Calculated properties

Calculations on anticotunnite lithia (at 8 GPa) with DD-RSH-CAM yield a calculated smallest direct gap of 10.42 eV.

Calculations on ordered Zn0.8Hg0.2O [I4/m, no. 87] with SevenNet-0 (machine-learned potential) (remark: without LO-TO splitting) yield a highest zone-center phonon frequency of 589 cm-1.

Calculations on NiAlAsSe [R3m, no. 160] with r2SCAN yield an elastic constant C13 of 51.18 GPa, an elastic constant C33 of 97.09 GPa, an elastic constant C44 of 9.93 GPa, a Poisson's ratio (Hill average) of 0.381, a longitudinal speed of sound in a polycrystal of 4.638 km/s and a transverse speed of sound in a polycrystal of 2.037 km/s.

Calculations on the potassium actinium chloride KAcCl4 [Fd-3m, no. 227] with PBEsol yield a volume of 30.3 Å³/atom.